First-principles data

Within r2SCAN+U, LiMnVF₇ [Cc] is found to have a volume of 14.1 Å³ per atom. Co₂Ni₂PdAs [Cmcm] was studied in GGA-PBEsol, where its density equals 9.61 g/cm³, its energy above competing phases equals 64 meV/atom and its states at Fermi level equals 0.84 per eV per atom.